Mo (#229), free-standing 1.18 nm thick (111) film, 13-atomic-layer slab, ordered H adsorption on the top side at 5.8 × 10¹⁴ atoms/cm², conduction along [101̄] at 300 K, site-projected within atomic spheres by DFT (r2SCAN) => ballistic conductance fraction on the H adatoms 0.2 %, ballistic conductance projected onto layer 1 from the top, normalized to the total 11.0 %, ballistic conductance projected onto layer 2 from the top, normalized to the total 5.7 %, ballistic conductance projected onto layer 3 from the top, normalized to the total 8.6 %, ballistic conductance projected onto layer 4 from the top, normalized to the total 5.7 %, ballistic conductance projected onto layer 5 from the top, normalized to the total 7.6 %
amorphous Si3N4 with 4.3 F and 4.3 NH per nm², etch step (*N)2(*NH)SiF + H2O(g) → (*N)2SiF(OH)···*NH2 (H2O adding across the Si-N back bond (to *NH)), at the Si that starts bonded to F at 1.59, N at 1.69, N at 1.80 and N at 1.84 Å, 1.16 nm² cell by HSE06-D3(BJ)//r2SCAN+rVV10 (remark: one patch of a glass that a learned potential made; one site of one small amorphous model; the surface is metastable, as it has a lower form) => theoretical HOMO–LUMO gap of the thin slab before the step, including surface states 4.96 eV, pre-reaction highest occupied energy level of the slab with respect to vacuum -6.93 eV, lowest unoccupied level of the slab relative to the vacuum level before reaction -1.96 eV, theoretical HOMO–LUMO gap of the thin slab at the transition state, including surface states 5.12 eV
amorphous In-Zn-O with In:Zn = 2:1, In atom (bonded to 5 O; 2.75 Å from the defect) at two interstitial H from a split H2 (charge 0; as one H on metal and a hydroxyl; the metals nearest to either H are Zn at 1.6 Å, Zn at 2.4 Å, In at 2.5 Å, Zn at 2.6 Å and In at 2.7 Å) by DFT (r2SCAN) (remark: such values missed their lab check, which had only other elements; a learned potential made the glass; the sign means little, as η is near 1) => indium-115 quadrupolar coupling C_Q 225 MHz, EFG tensor asymmetry 0.90
α-GaN, nitrogen vacancy defect adjacent to indium on the gallium site, charge +2, spin 1/2, about Cs symmetry, nucleus: Ga with 4 N at 1.92 to 1.95 Å, 3.22 Å from the atom with the most spin by hybrid DFT (HSE06) (remark: rough, as it's sensitive to the k-mesh; the isotropic part lacks core polarization) => ⁶⁹Ga isotropic hyperfine coupling 23.0 MHz, dipolar hyperfine coupling T(⁶⁹Ga) (A∥ = A_iso + 2T) 0.89 MHz